DFT (r2SCAN) run on monoclinic Ag2 Au3 Ga2 (#12) finished: average Bader volume per Ag atom = 17.4 Å^3, average Bader volume per Au atom = 20.0 Å^3, average Bader volume per Ga atom = 14.1 Å^3